{"formula": "CaAl₂ZrO₆", "sg": "P4/mmm, #123", "xc": "MACE-MPA-0 (machine-learned potential)", "shear modulus (Hill average) [GPa]": 128.6, "Young's modulus (Hill average) [GPa]": 314.5, "elastic constant C11 [GPa]": 344.4, "elastic constant C12 [GPa]": 117.4, "elastic constant C13 [GPa]": 104.6, "elastic constant C33 [GPa]": 357.4}
{"formula": "Fe3CoMnNi", "sg": "P4mm", "xc": "MACE-MPA-0 (machine-learned potential)", "shear modulus (Hill average) [GPa]": 70.85, "Young's modulus (Hill average) [GPa]": 182.5, "elastic constant C11 [GPa]": 276.3, "elastic constant C12 [GPa]": 34.53, "elastic constant C13 [GPa]": 115.5, "elastic constant C33 [GPa]": 210.0}
{"formula": "Sc₃C₂F", "sg": "P3̄m1, #164", "xc": "PBEsol", "shear modulus (Hill average) [GPa]": 64.98, "Young's modulus (Hill average) [GPa]": 164.6, "elastic constant C11 [GPa]": 275.3, "elastic constant C12 [GPa]": 73.97, "elastic constant C13 [GPa]": 51.04}
{"formula": "CuAu-type InGaP₂", "xc": "GFN1-xTB (tight binding)", "shear modulus (Hill average) [GPa]": 32.92, "Young's modulus (Hill average) [GPa]": 85.74, "elastic constant C11 [GPa]": 122.8, "elastic constant C12 [GPa]": 36.38, "elastic constant C13 [GPa]": 57.21, "elastic constant C33 [GPa]": 102.8}
{"formula": "MgSnN2", "sg": "P3m1", "case": "on the lattice of MgGeN2", "xc": "PBE", "shear modulus (Hill average) [GPa]": 48.28, "Young's modulus (Hill average) [GPa]": 135.0, "elastic constant C11 [GPa]": 316.4, "elastic constant C12 [GPa]": 195.9, "elastic constant C13 [GPa]": 161.0}
{"formula": "Ga₅P₂As₂Sb", "sg": "R3m, #160", "xc": "GFN1-xTB (tight binding)", "shear modulus (Hill average) [GPa]": 26.90, "Young's modulus (Hill average) [GPa]": 70.32}
{"formula": "Al₄Sb₃P", "sg": "P4̄3m, #215", "xc": "PBEsol", "shear modulus (Hill average) [GPa]": 31.82, "Young's modulus (Hill average) [GPa]": 81.14, "elastic constant C11 [GPa]": 89.66, "elastic constant C12 [GPa]": 45.32, "elastic constant C44 [GPa]": 40.54}
{"formula": "Ag₅CoSn₂", "sg": "Pmm2, #25", "xc": "MACE-MPA-0 (machine-learned potential)", "shear modulus (Hill average) [GPa]": 20.45, "Young's modulus (Hill average) [GPa]": 56.24, "Poisson's ratio (Hill average)": 0.375, "longitudinal speed of sound in a polycrystal [km/s]": 3.288, "transverse speed of sound in a polycrystal [km/s]": 1.472, "elastic Debye temperature [K]": 187.3}